MACE-MPA-0 (machine-learned potential) run on Al3BN2P2 in P3m1, neutral N vacancy (next to 1 B), 32-atom cell, from the pure elements finished: formation enthalpy = 3.74 eV
HSE06 hybrid DFT run on La2YIn3Te6(010) surface in C2/m, d_slab = 6.7 Å finished: surface energy per unit area = 0.53 J m⁻²